According to r2SCAN, the recoil ejection of GaBr from the surface of restructured form of amorphous InGaZnO₄ with OH, subsequently with OH swapped for Br at 5.2/nm² (kick along the outward normal to the group GaBr as a whole with ligands that it shared with its neighbours, which has 4 Ga-O and 1 Br-In bonds to the surface and whose Ga lies 2.33 Å below the highest atom, 1.16 nm² cell at 0 K) (remark: a learned potential made the glass) has a mean length of its Ga-O bonds to the surface before the kick of 1.91 Å, a length of the Br-In bond anchoring it to the surface prior to recoil of 2.56 Å, a Ga–Br distance inside the group before the recoil kick of 2.68 Å, a net Bader (AIM) charge on the group in the pre-recoil state of 1.33 e, a pre-kick Bader charge of the kicked Ga of 1.84 e and a mean Bader charge on the bonded In neighbors before the kick of 1.75 e.